First-principles data

Q: What does r²SCAN give for Si_La–H_i in hexagonal La2O3 (charge +2, C1 but nearly Cs symmetry, local vibrational mode: the 4th highest of 7, a bend or wag of H across its bond to O) (remark: may depend on the cell's size and k-points)?
A: The fraction of the mode's kinetic energy localized on the defect's H atom is 0.90, the fraction of the mode's kinetic energy localized on the defect's Si atom is 0.03, the mode kinetic energy fraction on O at 0.97 Å from the defect's H is 0.02 and the angle of the mode eigenvector to the crystallographic c axis at the defect's hydrogen atom is 44 °.

Task: estimate the r²SCAN result for the point defect N_O in ferroelectric orthorhombic HfO2 (charge +1, at a 3-fold site of O, C1 symmetry, local vibrational mode: the only one) (remark: may lie within the host's longitudinal optical band).
Answer: fraction of the mode's kinetic energy localized on the defect's N atom 0.39 and mode kinetic energy fraction on O at 1.55 Å from the defect's N 0.33

Q: What does r²SCAN give for B on Ga's site next to Mn on Ga's site in wurtzite GaN [P63mc] (charge +1, C1 symmetry, local vibrational mode: the 6th highest of 10, mostly of atoms other than the defect's B, in a phonon gap)?
A: The fraction of the mode's kinetic energy on a nearby N atom (largest contribution among 3 such atoms) is 0.20, the fraction of the mode's kinetic energy on a nearby N atom (2nd largest contribution among 3 such atoms) is 0.12, the kinetic energy distribution (KED) fraction for the more strongly contributing of 2 N atoms located 1.65 Å from the defect B is 0.12, the fraction of the mode's kinetic energy on a nearby N atom (3rd largest contribution among 3 such atoms) is 0.11, the kinetic energy distribution (KED) fraction for the more weakly contributing of 2 N atoms located 1.65 Å from the defect B is 0.07 and the kinetic energy distribution (KED) fraction for the more strongly contributing of 2 N atoms located 1.67 Å from the defect B is 0.07.

Task: estimate the r²SCAN result for Be on In's site in zinc-blende InP [F-43m] (charge -1, Td symmetry, local vibrational mode: the 2nd highest of 2, 3-fold degenerate, in a phonon gap).
Answer: fraction of the mode's kinetic energy on a P atom 2.28 Å from the defect's Be atom (largest fraction among 4 such atoms) 0.16, fraction of the mode's kinetic energy on a P atom 2.28 Å from the defect's Be atom (2nd largest fraction among 4 such atoms) 0.16, 3rd largest fractional contribution to the mode kinetic energy among the 4 P neighbors 2.28 Å away from the Be of the defect 0.16, mode KE fraction on one P at 2.28 Å from defect Be (4th highest of 4 values) 0.15 and fraction of the mode's kinetic energy localized on the defect's Be atom 0.13